Computed values

We ran DFT (r2SCAN) on tetragonal GaNi6Hf (#123) and found that its net spin moment (with spin-orbit coupling) is 0.57 μB per formula unit.

When monoclinic Sr6As2PTe (#14) is calculated with r2SCAN+rVV10, the net spin moment (with spin-orbit coupling) is 0.97 μB per formula unit.

We ran DFT (r2SCAN) on monoclinic InPt2IrBa8 (#10) and found that its net spin moment (with spin-orbit coupling) is 0.63 μB per formula unit.

We ran DFT (r2SCAN) on monoclinic Sn2IrLa8 (#12) and found that its net spin moment (with spin-orbit coupling) is 0.61 μB per formula unit.

We ran DFT (r2SCAN) on cubic AuNi6Y12 (#204) and found that its net spin moment (with spin-orbit coupling) is 2.65 μB per formula unit.

We ran DFT (r2SCAN) on tetragonal Sn7Mn5 (#107) and found that its net spin moment (with spin-orbit coupling) is 10.96 μB per formula unit.

When Sr4GaBi (C2/c) is calculated with DFT (r2SCAN), the net spin moment (with spin-orbit coupling) is 0.93 μB per formula unit.

We ran DFT (r2SCAN) on tetragonal Cu2PbRbF8 (#82) and found that its net spin moment (with spin-orbit coupling) is 1.00 μB per formula unit.

When orthorhombic SnPtRuMg (#47) is calculated with DFT (r2SCAN), the net spin moment (with spin-orbit coupling) is 0.00 μB per formula unit.

When Li6PaO6 (R-3m) is calculated with DFT (r2SCAN), the net spin moment (with spin-orbit coupling) is 0.62 μB per formula unit.

We ran DFT (r2SCAN) on Re2Co21B6 (Fm-3m) and found that its net spin moment (with spin-orbit coupling) is 23.37 μB per formula unit.

When tetragonal Rh2YSb2 (#129) is calculated with DFT (r2SCAN), the net spin moment (with spin-orbit coupling) is 0.33 μB per formula unit.